At the detailed balance with unit sticking on RPBE//rev-vdW-DF2 level, adsorbed MoBr4 on Si-terminated tetragonal MoSi2(112) (remark: the same calculation in rev-vdW-DF2 missed its lab check on binding energies) shows a log10 of the desorption rate constant in s⁻¹ (200 °C) of 4.2, a log10 of the desorption rate constant in s⁻¹ (300 °C) of 6.6 and a log10 of the desorption rate constant in s⁻¹ (400 °C) of 8.2.

At the detailed balance with unit sticking on RPBE//rev-vdW-DF2 level, CH3NCHC(CH2)OH on Ni-terminated δ-Ni2Si(100), axes b < a < c (remark: the same calculation in rev-vdW-DF2 missed its lab check on binding energies) shows a log10 of the desorption rate constant in s⁻¹ (200 °C) of 10.6, a log10 of the desorption rate constant in s⁻¹ (300 °C) of 11.9 and a log10 of the desorption rate constant in s⁻¹ (400 °C) of 12.8.

At the detailed balance with unit sticking on optB88-vdW//rev-vdW-DF2 level, adsorbed SiCl3CH2CHCH2 on the Si-terminated (011) facet of IrSi (axes chosen so that b < a < c) (remark: the same calculation in rev-vdW-DF2 missed its lab check on binding energies) shows a log10 of the desorption rate constant in s⁻¹ (200 °C) of 6.0, a log10 of the desorption rate constant in s⁻¹ (300 °C) of 8.3 and a log10 of the desorption rate constant in s⁻¹ (400 °C) of 9.9.

At the detailed balance with unit sticking on rev-vdW-DF2 level, Al(Me-amd)(CH3)2 adsorbed on Ru(10-15) (Me-amd: N,N'-dimethylacetamidinate) (remark: this method missed its lab check on binding energies; some starts fell apart, so it may be short-lived) shows a log10 of the desorption rate constant in s⁻¹ (200 °C) of -10.8, a log10 of the desorption rate constant in s⁻¹ (300 °C) of -5.2 and a log10 of the desorption rate constant in s⁻¹ (400 °C) of -1.2.

At the detailed balance with unit sticking on RPBE//rev-vdW-DF2 level, MoF5 adsorbed on the Mo(110) surface (remark: the same calculation in rev-vdW-DF2 missed its lab check on binding energies; some starts fell apart, so it may be short-lived) shows a log10 of the desorption rate constant in s⁻¹ (200 °C) of -8.6, a log10 of the desorption rate constant in s⁻¹ (300 °C) of -3.9 and a log10 of the desorption rate constant in s⁻¹ (400 °C) of -0.6.

At the detailed balance with unit sticking on r²SCAN+rVV10//rev-vdW-DF2 level, SiHCl3 adspecies on the Si termination of Mo3Si(110) (remark: the same calculation in rev-vdW-DF2 missed its lab check on binding energies) shows a log10 of the desorption rate constant in s⁻¹ (200 °C) of 10.9, a log10 of the desorption rate constant in s⁻¹ (300 °C) of 11.7 and a log10 of the desorption rate constant in s⁻¹ (400 °C) of 12.2.

According to detailed balance with unit sticking on optB88-vdW//rev-vdW-DF2, BI3 adsorbed on Cu(111) (remark: the same calculation in rev-vdW-DF2 missed its lab check on binding energies; some starts fell apart, so it may be short-lived) has a log10 of the desorption rate constant in s⁻¹ (200 °C) of -2.6, a log10 of the desorption rate constant in s⁻¹ (300 °C) of 0.6 and a log10 of the desorption rate constant in s⁻¹ (400 °C) of 2.8.

At the detailed balance with unit sticking on r²SCAN+rVV10//rev-vdW-DF2 level, Al(CH3CH(CH2)CH3)2(CH2CHCH2) adsorbed on Al/Rh-terminated RhAl(110) (remark: the same calculation in rev-vdW-DF2 missed its lab check on binding energies; a bond is so stretched that an adsorbate may be little more than its pieces) shows a log10 of the desorption rate constant in s⁻¹ (200 °C) of -11.9, a log10 of the desorption rate constant in s⁻¹ (300 °C) of -6.5 and a log10 of the desorption rate constant in s⁻¹ (400 °C) of -2.8.